NaTl2SbBr6 (P21/c) by r²SCAN+rVV10 → electron occupation of the 4p subshell per bromine atom 5.4, barycentre of the filled part of the Br 4p band referenced to the valence band edge E_v -1.84 eV
RbKAgI₃ (No. 11) by r²SCAN+rVV10 → electron occupation of the 5p subshell per iodine atom 5.6, barycentre of the filled part of the I 5p band referenced to the valence band edge E_v -1.06 eV
Sc₁₁Ir₄Al₉ (No. 65) by DFT (r2SCAN) → electron occupation of the 3d subshell per scandium atom 1.9, band center ε_3d − E_F of occupied Sc states -1.98 eV, electron occupation of the 5d subshell per iridium atom 8.1, band center ε_5d − E_F of occupied Ir states -2.91 eV, electron occupation of the 3p subshell per aluminum atom 2.4, band center ε_3p − E_F of occupied Al states -2.51 eV
Y₁₀Ge₃Bi₃ (No. 189) by DFT (r2SCAN) → electron occupation of the 4d subshell per yttrium atom 2.1, band center ε_4d − E_F of occupied Y states -1.90 eV, electron occupation of the 4s subshell per germanium atom 1.4, band center ε_4s − E_F of occupied Ge states -8.45 eV, electron occupation of the 4p subshell per germanium atom 3.2, band center ε_4p − E_F of occupied Ge states -2.21 eV
UPu₂S₅ (No. 62) by DFT (r2SCAN) → electron occupation of the 6d subshell per uranium atom 2.4, electron occupation of the 5f subshell per uranium atom 2.8, band center ε_5f − E_F of occupied U states -1.32 eV, electron occupation of the 6d subshell per plutonium atom 2.0, electron occupation of the 5f subshell per plutonium atom 5.3, band center ε_5f − E_F of occupied Pu states -1.22 eV
ordered Cs₀.₅K₀.₅BF₄ (No. 166) by DFT (r2SCAN) → electron occupation of the 2p subshell per fluorine atom 5.6, barycentre of the filled part of the F 2p band referenced to the valence band edge E_v -1.66 eV
Y₆Sc₂Ag (No. 136) by DFT (r2SCAN) → electron occupation of the 4d subshell per yttrium atom 2.1, band center ε_4d − E_F of occupied Y states -0.99 eV, electron occupation of the 3d subshell per scandium atom 1.7, band center ε_3d − E_F of occupied Sc states -0.75 eV, electron occupation of the 4d subshell per silver atom 9.7, band center ε_4d − E_F of occupied Ag states -4.97 eV
Rh2ZnGa2 (P4/mbm) by DFT (r2SCAN) → electron occupation of the 4d subshell per rhodium atom 8.5, band center ε_4d − E_F of occupied Rh states -2.80 eV, electron occupation of the 3d subshell per zinc atom 10, band center ε_3d − E_F of occupied Zn states -7.47 eV, electron occupation of the 4s subshell per gallium atom 1.1, band center ε_4s − E_F of occupied Ga states -7.38 eV
Ca2Ag7 (Cmcm) by DFT (r2SCAN) → electron occupation of the 4d subshell per silver atom 9.9, band center ε_4d − E_F of occupied Ag states -4.93 eV
Y₆C₃Te (No. 11) by DFT (r2SCAN) → electron occupation of the 4d subshell per yttrium atom 1.9, electron occupation of the 2p subshell per carbon atom 3.4, band center ε_2p − E_F of occupied C states -2.06 eV, electron occupation of the 5s subshell per tellurium atom 1.7, band center ε_5s − E_F of occupied Te states -12.37 eV, electron occupation of the 5p subshell per tellurium atom 4.5
Sc₄TiAl (No. 65) by DFT (r2SCAN) → electron occupation of the 3d subshell per scandium atom 1.9, band center ε_3d − E_F of occupied Sc states -1.07 eV, electron occupation of the 3d subshell per titanium atom 2.8, band center ε_3d − E_F of occupied Ti states -1.21 eV, electron occupation of the 3p subshell per aluminum atom 2.8, band center ε_3p − E_F of occupied Al states -2.01 eV
Ge₃Cl₅F (No. 8) by r²SCAN+rVV10 → electron occupation of the 4s subshell per germanium atom 1.8, barycentre of the filled part of the Ge 4s band referenced to the valence band edge E_v -5.32 eV, electron occupation of the 4p subshell per germanium atom 1.2, barycentre of the filled part of the Ge 4p band referenced to the valence band edge E_v -2.99 eV, electron occupation of the 3p subshell per chlorine atom 5.3, barycentre of the filled part of the Cl 3p band referenced to the valence band edge E_v -2.38 eV
C₃H₂AgN₃O₂ (No. 14) by r²SCAN+rVV10 → electron occupation of the 2p subshell per nitrogen atom 3.5, barycentre of the filled part of the N 2p band referenced to the valence band edge E_v -5.48 eV, electron occupation of the 1s subshell per hydrogen atom 0.5, barycentre of the filled part of the H 1s band referenced to the valence band edge E_v -8.65 eV
C28H24N2O4S4 (P-1) by r²SCAN+rVV10 → electron occupation of the 2p subshell per carbon atom 2.7, barycentre of the filled part of the C 2p band referenced to the valence band edge E_v -5.61 eV, electron occupation of the 1s subshell per hydrogen atom 0.7, barycentre of the filled part of the H 1s band referenced to the valence band edge E_v -5.82 eV, electron occupation of the 2p subshell per oxygen atom 4.6, barycentre of the filled part of the O 2p band referenced to the valence band edge E_v -4.33 eV
W₄MoCr (No. 123) by DFT (r2SCAN) → electron occupation of the 5d subshell per tungsten atom 4.9, band center ε_5d − E_F of occupied W states -3.15 eV, electron occupation of the 4d subshell per molybdenum atom 5.2, band center ε_4d − E_F of occupied Mo states -3.15 eV, electron occupation of the 3d subshell per chromium atom 5.2, band center ε_3d − E_F of occupied Cr states -2.32 eV
Mg₈CuAg₂ (No. 12) by DFT (r2SCAN) → electron occupation of the 3d subshell per copper atom 9.9, band center ε_3d − E_F of occupied Cu states -3.21 eV, electron occupation of the 4d subshell per silver atom 9.9, band center ε_4d − E_F of occupied Ag states -5.48 eV
CaMnP2O7 (P-1) by r²SCAN+U → electron occupation of the 3d subshell per manganese atom 5.2, barycentre of the filled part of the Mn 3d band referenced to the valence band edge E_v -1.85 eV, electron occupation of the 3p subshell per phosphorus atom 1.1, barycentre of the filled part of the P 3p band referenced to the valence band edge E_v -6.16 eV, electron occupation of the 2p subshell per oxygen atom 5.1, barycentre of the filled part of the O 2p band referenced to the valence band edge E_v -3.82 eV
Ba₂In₃Sn (No. 25) by DFT (r2SCAN) → electron occupation of the 5s subshell per tin atom 1.4, band center ε_5s − E_F of occupied Sn states -7.59 eV, electron occupation of the 5p subshell per tin atom 3.3, band center ε_5p − E_F of occupied Sn states -2.22 eV
Sr2Al (I4/mmm) by DFT (r2SCAN) → electron occupation of the 3p subshell per aluminum atom 3.0, band center ε_3p − E_F of occupied Al states -1.11 eV
Mn₅Sb (No. 65) by DFT (r2SCAN) → electron occupation of the 3d subshell per manganese atom 5.7, band center ε_3d − E_F of occupied Mn states -3.09 eV, electron occupation of the 5s subshell per antimony atom 1.7, band center ε_5s − E_F of occupied Sb states -10.61 eV, electron occupation of the 5p subshell per antimony atom 4.1, band center ε_5p − E_F of occupied Sb states -4.37 eV
La₃Mn₂Ge₇ (No. 65) by DFT (r2SCAN) → electron occupation of the 5d subshell per lanthanum atom 2.2, band center ε_5d − E_F of occupied La states -2.86 eV, electron occupation of the 4f subshell per lanthanum atom 0.2, band center ε_4f − E_F of occupied La states -1.57 eV, electron occupation of the 3d subshell per manganese atom 5.7, band center ε_3d − E_F of occupied Mn states -2.87 eV
TiPd₂Pt (No. 123) by DFT (r2SCAN) → electron occupation of the 3d subshell per titanium atom 2.7, band center ε_3d − E_F of occupied Ti states -3.25 eV, electron occupation of the 4d subshell per palladium atom 9.2, band center ε_4d − E_F of occupied Pd states -3.81 eV, electron occupation of the 5d subshell per platinum atom 9.0, band center ε_5d − E_F of occupied Pt states -4.05 eV
CsAgPSe3 (P21/c) by r²SCAN+rVV10 → electron occupation of the 5p subshell per cesium atom 6.0, barycentre of the filled part of the Cs 5p band referenced to the valence band edge E_v -8.01 eV, electron occupation of the 4d subshell per silver atom 9.8, barycentre of the filled part of the Ag 4d band referenced to the valence band edge E_v -3.46 eV, electron occupation of the 3p subshell per phosphorus atom 3.0, electron occupation of the 4p subshell per selenium atom 4.6
Sc₂RhSn₆ (No. 65) by DFT (r2SCAN) → electron occupation of the 3d subshell per scandium atom 1.9, band center ε_3d − E_F of occupied Sc states -1.63 eV, electron occupation of the 4d subshell per rhodium atom 8.5, band center ε_4d − E_F of occupied Rh states -2.62 eV, electron occupation of the 5s subshell per tin atom 1.4, band center ε_5s − E_F of occupied Sn states -7.42 eV
AuRhS₂ (No. 15) by DFT (r2SCAN) → electron occupation of the 5d subshell per gold atom 9.6, barycentre of the filled part of the Au 5d band referenced to the valence band edge E_v -3.46 eV, electron occupation of the 4d subshell per rhodium atom 7.8, barycentre of the filled part of the Rh 4d band referenced to the valence band edge E_v -2.84 eV, electron occupation of the 3p subshell per sulfur atom 4.5, barycentre of the filled part of the S 3p band referenced to the valence band edge E_v -4.16 eV
Y₃Pd₂Ga₇ (No. 65) by DFT (r2SCAN) → electron occupation of the 4d subshell per yttrium atom 2.1, band center ε_4d − E_F of occupied Y states -2.36 eV, electron occupation of the 4d subshell per palladium atom 9.2, band center ε_4d − E_F of occupied Pd states -3.84 eV, electron occupation of the 4s subshell per gallium atom 1.1, band center ε_4s − E_F of occupied Ga states -6.51 eV
Tl₄CrBr₇ (No. 12) by r²SCAN+U+rVV10 → electron occupation of the 6s subshell per thallium atom 1.9, band center ε_6s − E_F of occupied Tl states -3.65 eV, electron occupation of the 6p subshell per thallium atom 0.9, electron occupation of the 3d subshell per chromium atom 4.6, band center ε_3d − E_F of occupied Cr states -2.75 eV, electron occupation of the 4p subshell per bromine atom 5.3
RaSrBiCmO6 (P-1) by DFT (r2SCAN) → electron occupation of the 6s subshell per bismuth atom 1.0, barycentre of the filled part of the Bi 6s band referenced to the valence band edge E_v -9.33 eV, electron occupation of the 6p subshell per bismuth atom 1.2, barycentre of the filled part of the Bi 6p band referenced to the valence band edge E_v -4.70 eV, Cm 6d electron count per atom (filled states) 1.4, occupied Cm 6d band center relative to the VBM -3.31 eV
Ti5Sb3P (P63/mcm) by DFT (r2SCAN) → electron occupation of the 3d subshell per titanium atom 3.1, band center ε_3d − E_F of occupied Ti states -2.12 eV, electron occupation of the 5s subshell per antimony atom 1.5, band center ε_5s − E_F of occupied Sb states -10.77 eV, electron occupation of the 5p subshell per antimony atom 3.7, band center ε_5p − E_F of occupied Sb states -4.24 eV
PrCo₃Ga₂ (No. 191) by DFT (r2SCAN) → electron occupation of the 5d subshell per praseodymium atom 2.4, band center ε_5d − E_F of occupied Pr states -2.74 eV, electron occupation of the 3d subshell per cobalt atom 7.8, band center ε_3d − E_F of occupied Co states -2.29 eV, electron occupation of the 4s subshell per gallium atom 1.2, band center ε_4s − E_F of occupied Ga states -7.21 eV
Sr₆Pd₂Zn (No. 162) by DFT (r2SCAN) → electron occupation of the 4d subshell per palladium atom 9.8, band center ε_4d − E_F of occupied Pd states -2.95 eV, electron occupation of the 3d subshell per zinc atom 10, band center ε_3d − E_F of occupied Zn states -7.42 eV
Sc₂Pt₃ (No. 43) by DFT (r2SCAN) → electron occupation of the 3d subshell per scandium atom 1.8, band center ε_3d − E_F of occupied Sc states -2.93 eV, electron occupation of the 5d subshell per platinum atom 9.0, band center ε_5d − E_F of occupied Pt states -3.55 eV